DFT results

At the DFT-r2SCAN level, rhombohedral Cs₂AgCl (R-3m, #166) shows a net magnetic moment of 0.00 μB per atom. According to r²SCAN+rVV10, orthorhombic RbTaOCl₄ (Pmn2₁, #31) has a density of 4.14 g/cm³, an energy above competing phases of 14 meV/atom and a cohesive energy of 4.65 eV/atom. According to r²SCAN+rVV10, La4N2Se3 (C2/c) has a lattice thermal conductivity in r2SCAN with dispersion forces at 300 K in the worst direction of 2.21 W/(m K), a share of the lattice thermal conductivity that is tunnelling between modes at 300 K by the Boltzmann equation in r2SCAN of 8 %, a mean width of the phonons, as a share of their frequency, in r2SCAN with dispersion forces at 300 K of 1.4 %, a ratio of the lattice thermal conductivity in r2SCAN with dispersion forces at 300 K in the best direction to that in the worst of 1.3, a free path beyond which half of the heat is carried at 300 K by the Boltzmann equation in r2SCAN of 25.9 nm and a mean lattice thermal conductivity with one isotope of each element at 300 K by the Boltzmann equation in r2SCAN of 2.57 W/(m K). According to DFT-r2SCAN, tetragonal SrSnP (P4/nmm, #129) has a density of 4.58 g/cm³, an energy above competing phases of -27 meV/atom and a states at Fermi level of 0.28 per eV per atom. According to r²SCAN+rVV10, CdCl (C2/m) has a density of 4.82 g/cm³ and a cohesive energy of 2.33 eV/atom. At the DFT-PBEsol level, Sr2Rh2Sn (Immm) shows a density of 6.98 g/cm³ and a states at Fermi level of 0.79 per eV per atom. At the DFT-r2SCAN level, monoclinic BaSnS₂ (P2₁/c, #14) shows a net magnetic moment of 0.00 μB per atom. At the DFT-r2SCAN level, triclinic Na₂Ba₂UO₂S₄ (P-1, #2) shows an electronic permittivity of 4.71, a lowest optical vibration of 65 cm⁻¹, a highest vibration at Γ, with the longitudinal shift of 727 cm⁻¹ and a frequency of Na in step with its own copies of 157 cm⁻¹. According to r²SCAN+rVV10, orthorhombic SnP₂S₆ (Pnn2, #34) has a net magnetic moment of 0.00 μB per atom. According to DFT-HSE06, cubic Ba₂LuTaO₆ (barium lutetium tantalate) (Fm-3m, #225) has a calculated least direct gap of 5.07 eV, a density of 8.19 g/cm³ and an energy above competing phases of -89 meV/atom. According to r²SCAN+rVV10, hexagonal KHgSb (P6₃/mmc, #194) has a net magnetic moment of 0.00 μB per atom. At the r²SCAN+rVV10 level, hexagonal ThPdBi (P-62m, #189) shows a formation energy of -0.71 eV per atom.